Simulation summary

* CrCoP2 (P21/m): r2SCAN chromium 3d occupation number per atom 5.1, occupied Cr 3d band centre relative to E$_{F}$ -2.55 eV, cobalt 3d occupation number per atom 7.9, occupied Co 3d band centre relative to E$_{F}$ -2.53 eV, phosphorus 3p occupation number per atom 3.7, occupied P 3p band centre relative to E$_{F}$ -4.48 eV